Calculated properties

At the r²SCAN with semicore states level, an O atom (bonded to 2 Ga and 1 Zn at 1.85 to 1.97 Å) in a-InGaZnO (In:Ga:Zn = 1:2:1) (pristine, quenched model 6) (remark: such values missed their lab check; a learned potential made the glass) shows a quadrupole coupling C_Q of ¹⁷O of 5.52 MHz. According to LAK on r²SCAN geometries, an O atom (bonded to 2 In and 1 Zn; 1.77 Å from the defect) at interstitial H (charge -1; as a hydroxyl; nearest metals In at 2.6 Å, In at 2.8 Å, In at 2.8 Å, In at 2.8 Å and In at 3.2 Å) in amorphous In-Zn mixed oxide with a molar In-to-Zn ratio of 2:1 (remark: such values missed their lab check; a learned potential made the glass; it may ionize in a larger cell; metals trap two of the electrons, and in HSE06 such forms are almost never as stable as charge +1; includes a lasting rearrangement of the glass) has a quadrupole coupling C_Q of ¹⁷O of -3.45 MHz. According to HSE06 on r²SCAN geometries, an O atom (bonded to 1 In and 3 Zn; 2.98 Å from the defect) at an O vacancy holding two H (charge 0; as two H on metals; the missing O was bonded to 2 In and 2 Zn; nearest metals In at 2.1 Å, Zn at 2.2 Å, Zn at 2.4 Å, In at 2.8 Å and Zn at 3.0 Å) in amorphous In-Zn mixed oxide with a molar In-to-Zn ratio of 1:2 (remark: such values missed their lab check; a learned potential made the glass; includes a lasting rearrangement of the glass) has a quadrupole coupling C_Q of ¹⁷O of -2.42 MHz. According to LAK on r²SCAN geometries, an O atom (bonded to 2 In and 2 Zn; 3.33 Å from the defect) at an O vacancy (charge +2; the missing O was bonded to 4 Zn; nearest metals Zn at 2.2 Å, Zn at 2.5 Å, Zn at 2.6 Å, Ga at 3.3 Å and Ga at 3.6 Å) in a-InGaZnO (In:Ga:Zn = 1:1:2) (remark: such values missed their lab check; a learned potential made the glass) has a quadrupole coupling C_Q of ¹⁷O of -2.25 MHz. According to LAK on r²SCAN geometries, an O atom (bonded to 2 In and 2 Ga at 1.99 to 2.14 Å) in amorphous In-Ga mixed oxide with a molar In-to-Ga ratio of 3:1 (pristine, quenched model 8) (remark: such values missed their lab check; a learned potential made the glass) has a quadrupole coupling C_Q of ¹⁷O of -0.80 MHz. According to LAK on r²SCAN geometries, an O atom (bonded to 1 In, 1 Ga and 1 Zn; 3.07 Å from the defect) at an O vacancy holding one H (charge +1; as H on metal; the missing O was bonded to 1 Ga and 3 Zn; nearest metals Ga at 1.8 Å, Zn at 2.1 Å, Zn at 2.4 Å, Zn at 2.5 Å and In at 3.2 Å) in a-InGaZnO (In:Ga:Zn = 3:2:1) (remark: such values missed their lab check; a learned potential made the glass) has a quadrupole coupling C_Q of ¹⁷O of 3.32 MHz. At the HSE06 on r²SCAN geometries level, an O atom (bonded to 3 In and 1 Zn; 3.11 Å from the defect) at an O vacancy with one H 4.0 Å away (charge -1; as H on metal; the missing O was bonded to 2 In and 2 Zn; the metals nearest to the vacant site are In at 1.3 Å, In at 1.7 Å, In at 2.8 Å, Zn at 3.8 Å and Ga at 3.8 Å) in a-InGaZnO (In:Ga:Zn = 3:1:2) (remark: such values missed their lab check; a learned potential made the glass; metals trap two of the electrons, and in HSE06 such forms are almost never as stable as charge +1; the sign means little, as η is near 1) shows a quadrupole coupling C_Q of ¹⁷O of 1.82 MHz. At the LAK on r²SCAN geometries level, an O atom (bonded to 3 In at 2.14 to 2.18 Å) in a-InGaZnO (In:Ga:Zn = 5:1:3) (pristine, quenched model 6) (remark: such values missed their lab check; a learned potential made the glass) shows a quadrupole coupling C_Q of ¹⁷O of 3.90 MHz. At the LAK on r²SCAN geometries level, an O atom (bonded to 3 Ga at 1.85 to 1.94 Å) in a-InGaZnO (In:Ga:Zn = 2:3:1) (pristine, quenched model 8) (remark: such values missed their lab check; a learned potential made the glass) shows a quadrupole coupling C_Q of ¹⁷O of 3.84 MHz. At the HSE06 on r²SCAN geometries level, an O atom (bonded to 1 In, 1 Ga and 2 Zn; 3.46 Å from the defect) at an O vacancy holding one H (charge -1; as H on metal; the missing O was bonded to 2 In and 1 Zn; nearest metals In at 1.8 Å, In at 1.9 Å, Zn at 2.2 Å, Ga at 2.8 Å and Ga at 3.0 Å) in a-InGaZnO4 (remark: such values missed their lab check; a learned potential made the glass; the structure isn't a minimum in HSE06; it may ionize in a larger cell; metals trap two of the electrons, and in HSE06 such forms are almost never as stable as charge +1) shows a quadrupole coupling C_Q of ¹⁷O of 2.70 MHz. According to r²SCAN with semicore states, an O atom (bonded to 1 In and 3 Zn at 1.97 to 2.20 Å) in amorphous In-Zn mixed oxide with a molar In-to-Zn ratio of 1:3 (pristine, quenched model 6) (remark: such values missed their lab check; a learned potential made the glass) has a quadrupole coupling C_Q of ¹⁷O of -2.43 MHz. According to HSE06 on r²SCAN geometries, an O atom (bonded to 3 In; 2.75 Å from the defect) (the higher in coupling of 2 such) at interstitial H (charge -1; as H on metal; nearest metals In at 2.1 Å, In at 2.2 Å, In at 2.4 Å, In at 2.5 Å and In at 3.2 Å) in amorphous In2O3 (remark: such values missed their lab check; a learned potential made the glass; usually not the lowest form at this charge; includes a lasting rearrangement of the glass) has a quadrupole coupling C_Q of ¹⁷O of 6.05 MHz. At the r²SCAN with semicore states level, an O atom (bonded to 1 In and 2 Ga at 1.84 to 2.16 Å) in a-InGaZnO (In:Ga:Zn = 1:4:1) (pristine, quenched model 5) (remark: such values missed their lab check; a learned potential made the glass) shows a quadrupole coupling C_Q of ¹⁷O of 6.13 MHz. According to LAK on r²SCAN geometries, an O atom (bonded to 3 Ga; to 4 Ga without the defect; 2.21 Å from the defect) at an O vacancy holding one H (charge +1; as H on metal; the missing O was bonded to 3 Ga; nearest metals Ga at 1.9 Å, Ga at 2.2 Å, Ga at 2.5 Å, Ga at 3.4 Å and Ga at 3.4 Å) in amorphous In-Ga mixed oxide with a molar In-to-Ga ratio of 1:5 (remark: such values missed their lab check; a learned potential made the glass; includes a lasting rearrangement of the glass) has a quadrupole coupling C_Q of ¹⁷O of 5.10 MHz. At the HSE06 on r²SCAN geometries level, an O atom (bonded to 2 In, 1 Ga and 1 Zn; 3.15 Å from the defect) at an O vacancy (charge +2; the missing O was bonded to 1 In, 1 Ga and 2 Zn; nearest metals Zn at 2.2 Å, Ga at 2.3 Å, Zn at 2.4 Å, In at 2.6 Å and Zn at 3.4 Å) in a-InGaZnO (In:Ga:Zn = 2:1:3) (remark: such values missed their lab check; a learned potential made the glass) shows a quadrupole coupling C_Q of ¹⁷O of 2.76 MHz. According to r²SCAN with semicore states, an O atom (bonded to 2 Ga and 2 Zn at 1.87 to 2.19 Å) in amorphous Ga-Zn mixed oxide with a molar Ga-to-Zn ratio of 1:2 (pristine, quenched model 3) (remark: such values missed their lab check; a learned potential made the glass) has a quadrupole coupling C_Q of ¹⁷O of 1.99 MHz. According to HSE06 on r²SCAN geometries, an O atom (bonded to 2 In, 1 Ga and 1 Zn; 3.38 Å from the defect) at an O vacancy with one H 2.1 Å away (charge -1; as H on metal; the missing O was bonded to 1 In and 3 Zn; the metals nearest to the vacant site are Zn at 1.6 Å, Zn at 1.9 Å, In at 2.0 Å, Zn at 2.7 Å and Zn at 3.3 Å) in amorphous In-Ga-Zn oxide (In:Ga:Zn = 3:1:1) (remark: such values missed their lab check; a learned potential made the glass; it may ionize in a larger cell; metals trap two of the electrons, and in HSE06 such forms are almost never as stable as charge +1) has a quadrupole coupling C_Q of ¹⁷O of -2.41 MHz. At the r²SCAN level, an O atom (bonded to 3 Ga; 2.83 Å from the defect) at an O vacancy holding one H (charge +1; as H on metal; the missing O was bonded to 3 Ga; nearest metals Ga at 1.9 Å, Ga at 2.0 Å, Ga at 2.1 Å, Ga at 3.0 Å and Ga at 3.5 Å) in amorphous Ga-Zn mixed oxide with a molar Ga-to-Zn ratio of 5:1 (remark: such values missed their lab check; a learned potential made the glass) shows a quadrupole coupling C_Q of ¹⁷O of 4.76 MHz and a field-gradient asymmetry η of 0.70. At the r²SCAN with semicore states level, an O atom (bonded to 2 In and 1 Ga at 1.89 to 2.19 Å) in amorphous In-Ga mixed oxide with a molar In-to-Ga ratio of 1:1 (pristine, quenched model 7) (remark: such values missed their lab check; a learned potential made the glass) shows a quadrupole coupling C_Q of ¹⁷O of 4.41 MHz. According to LAK on r²SCAN geometries, an O atom (bonded to 2 Ga; 3.13 Å from the defect) at an O vacancy holding one H (charge -1; as H on metal; the missing O was bonded to 3 Ga; nearest metals Ga at 1.5 Å, Ga at 1.8 Å, Ga at 2.2 Å, Ga at 3.3 Å and Ga at 3.4 Å) in a-Ga2O3 (remark: such values missed their lab check; a learned potential made the glass; metals trap two of the electrons) has a quadrupole coupling C_Q of ¹⁷O of 5.31 MHz. At the LAK on r²SCAN geometries level, an O atom (bonded to 1 In and 2 Ga; to 1 In and 3 Ga without the defect; 1.79 Å from the defect) at an O vacancy (charge +2; the missing O was bonded to 3 Ga; nearest metals Ga at 1.8 Å, Ga at 2.1 Å, Ga at 2.8 Å, In at 3.1 Å and Ga at 3.5 Å) in amorphous In-Ga oxide (In:Ga = 1:2) (remark: such values missed their lab check; a learned potential made the glass) shows a quadrupole coupling C_Q of ¹⁷O of 4.21 MHz. According to HSE06 on r²SCAN geometries, an O atom (of a hydroxyl; neighbours Zn at 2.05 Å (which has 4 O), Zn at 2.13 Å (4 O), Zn at 2.47 Å (5 O); H at 0.965 Å; 0.97 Å from the defect) at interstitial H (charge -1; as a hydroxyl; nearest metals Zn at 2.4 Å, Zn at 2.6 Å, Zn at 2.7 Å, Zn at 2.7 Å and Zn at 2.7 Å) in amorphous Ga-Zn mixed oxide with a molar Ga-to-Zn ratio of 1:5 (remark: such values missed their lab check; a learned potential made the glass; metals trap two of the electrons, and in HSE06 such forms are almost never as stable as charge +1; includes a lasting rearrangement of the glass) has a quadrupole coupling C_Q of ¹⁷O of -6.98 MHz and a field-gradient asymmetry η of 0.45. According to r²SCAN, an O atom (bonded to 3 In and 1 Zn; 2.72 Å from the defect) at an O vacancy (charge +2; the missing O was bonded to 2 In and 1 Zn; nearest metals Zn at 1.7 Å, In at 2.5 Å, In at 2.6 Å, In at 3.4 Å and In at 3.5 Å) in a-InGaZnO (In:Ga:Zn = 10:1:1) (remark: such values missed their lab check; a learned potential made the glass) has a quadrupole coupling C_Q of ¹⁷O of -3.66 MHz and a field-gradient asymmetry η of 0.36. At the r²SCAN level, an O atom (bonded to 4 In; to 3 In without the defect; 3.81 Å from the defect) at an O vacancy (charge 0; the missing O was bonded to 4 In; nearest metals In at 2.0 Å, In at 2.1 Å, In at 2.5 Å, In at 2.7 Å and Ga at 3.4 Å) in a-InGaZnO (In:Ga:Zn = 4:1:1) (remark: such values missed their lab check; a learned potential made the glass) shows a quadrupole coupling C_Q of ¹⁷O of 3.12 MHz and a field-gradient asymmetry η of 0.71.